First-principles data

ZrSn$_3$O$_8$ (No. 31)
functional: DFT-r2SCAN
shear modulus: 98 GPa
Young's modulus: 255 GPa